Computed values

La3Ir3O11 in Pn-3, (110) surface; DFT (r2SCAN); molecular H2 adsorption energy (DFT, r2SCAN) -0.81 eV
delafossite AlCuO2(01-12) surface in R-3m, No. 166; DFT (r2SCAN); molecular H2 adsorption energy (DFT, r2SCAN) -0.09 eV
SnSc4N3(10-10) surface in P6_3/mmc, No. 194; DFT (r2SCAN); molecular H2 adsorption energy (DFT, r2SCAN) -0.17 eV
AlTaO4 in C2/m, (001) surface; DFT (r2SCAN); molecular H2 adsorption energy (DFT, r2SCAN) -0.06 eV
Rb2SiS3(11-1) surface in C2/m, No. 12; DFT (r2SCAN); molecular H2 adsorption energy (DFT, r2SCAN) -0.06 eV
CoFe4(110) surface in I4/mmm, No. 139; DFT (r2SCAN); molecular H2 adsorption energy (DFT, r2SCAN) -0.35 eV
YPS(001) surface in Pnma, No. 62; DFT (r2SCAN); molecular H2 adsorption energy (DFT, r2SCAN) -0.08 eV
Sm3Hg5In in P63/mcm, (10-10) surface; DFT (r2SCAN); molecular H2 adsorption energy (DFT, r2SCAN) -0.22 eV
NiTh2P2(10-14) surface in P6_3/mmc, No. 194; DFT (r2SCAN); molecular H2 adsorption energy (DFT, r2SCAN) -0.16 eV
CuBC4N4 in P-43m, (110) surface; DFT (r2SCAN); molecular H2 adsorption energy (DFT, r2SCAN) -0.11 eV
MoUSi(101) surface in Pnma, No. 62; DFT (r2SCAN); molecular H2 adsorption energy (DFT, r2SCAN) -0.18 eV
Er4Sb3Se(01-18) surface in R-3m, No. 166; DFT (r2SCAN); molecular H2 adsorption energy (DFT, r2SCAN) -0.22 eV
Ga7AuCa2(112) surface in P4mm, No. 99; DFT (r2SCAN); molecular H2 adsorption energy (DFT, r2SCAN) -0.11 eV
BiRhSe in P213, (100) surface; DFT (r2SCAN); molecular H2 adsorption energy (DFT, r2SCAN) -0.46 eV
RhTi3C2(0001) surface in P6_3/mmc, No. 194; DFT (r2SCAN); molecular H2 adsorption energy (DFT, r2SCAN) -0.17 eV
kesterite SnMgCu2Se4(110) surface; DFT (r2SCAN); molecular H2 adsorption energy (DFT, r2SCAN) -0.07 eV
TaBiO4(010) surface in Pnna, No. 52; DFT (r2SCAN); molecular H2 adsorption energy (DFT, r2SCAN) -0.08 eV
wurtzite MgSe(11-20) surface in P6_3mc, No. 186; DFT (r2SCAN); molecular H2 adsorption energy (DFT, r2SCAN) -0.12 eV
ilmenite TiCdO3(01-12) surface in R-3, No. 148; DFT (r2SCAN); molecular H2 adsorption energy (DFT, r2SCAN) -0.14 eV
NiYGe2(010) surface in Cmcm, No. 63; DFT (r2SCAN); molecular H2 adsorption energy (DFT, r2SCAN) -0.15 eV
YMg4Ga2 in P42/mnm, (211) surface; DFT (r2SCAN); molecular H2 adsorption energy (DFT, r2SCAN) -0.21 eV
Ta4CN(111) surface in C2/m, No. 12; DFT (r2SCAN); molecular H2 adsorption energy (DFT, r2SCAN) -0.37 eV
Zn5Rb2As4(100) surface in Cmcm, No. 63; DFT (r2SCAN); molecular H2 adsorption energy (DFT, r2SCAN) -0.06 eV
ordered Cd0.25Zn0.75S(110) surface in P-43m, No. 215; DFT (r2SCAN); molecular H2 adsorption energy (DFT, r2SCAN) -0.14 eV